DFT results

Crystal; Symmetry; Case; lab value; Theory; Remark; Result
stannite-type Cu2HgSiTe4; -; -0.8% uniaxial strain along [100]; -; DFT (PBEsol); doubtful: the gap is so narrow that the bands may be crossed or inverted; calculated smallest direct gap 0.051 eV
Sr2ScNbO6; C2/m; +3.6% shear strain between [001] and [010]; -; hybrid DFT (HSE06); -; calculated smallest direct gap 4.599 eV
SrAg2SeTe; #156; -; -; hybrid DFT (HSE06); -; calculated smallest direct gap 1.206 eV
SrCaZr2O6; Imm2; on the lattice of SrCaTi2O6; -; DFT (LDA); -; calculated smallest direct gap 3.868 eV
ordered Cd0.5Zn0.5Se0.5Te0.5; #160; -0.8% biaxial strain in the (10-10) plane; -; PBEsol+D3; -; calculated smallest direct gap 0.581 eV
In2Al5As7; #160; -; -; hybrid DFT (HSE06); -; calculated smallest direct gap 1.737 eV
Sc2InN3; #139; -; -; mTASK; -; calculated smallest direct gap 1.582 eV
zincblende MgSe; -; -1.2% biaxial strain in the (111) plane; unstrained MgSe (zincblende, F-43m): band gap = 4.0 eV; DD-RSH-CAM; -; calculated smallest direct gap 4.303 eV
Sc4Ga3N7; #166; -; -; hybrid DFT (HSE06); -; "calculated smallest direct gap 1.917 eV; hole mass (harmonic mean over directions) 0.586 m_e"
GaAlB2N4; Pm; +3% biaxial strain in the (010) plane; -; DSH; -; calculated smallest direct gap 5.297 eV
Mg4Cd3O7; #139; on the lattice of Mg4Zn3O7; -; hybrid DFT (HSE06); -; calculated smallest direct gap 3.246 eV
KBrCl2; R-3m; -; -; HISS; -; "calculated smallest direct gap 4.666 eV; hole mass (harmonic mean over directions) 1.929 m_e; elastic constant C11 13.81 GPa; elastic constant C12 13.05 GPa; elastic constant C13 7.25 GPa; elastic constant C33 27.72 GPa"
AlBN2; #8; +1% biaxial strain in the (010) plane, other dimensions held; -; SCAN+rVV10; -; calculated smallest direct gap 3.247 eV
BaTiF6; R-3m; +2.4% uniaxial strain along [11-20], other dimensions held; -; DFT (PBEsol); -; calculated smallest direct gap 4.684 eV
cinnabar (HgS); -; -3% biaxial strain in the (10-10) plane; unstrained HgS (hexagonal, P3121): band gap = 2.0 eV (300 K); HSE06+D3(BJ); -; calculated smallest direct gap 2.192 eV
ZnMoO4; #15; -; ZnMoO4 (wolframite, P2/c): band gap = 3.22 eV; DFT (PBEsol); -; calculated smallest direct gap 2.746 eV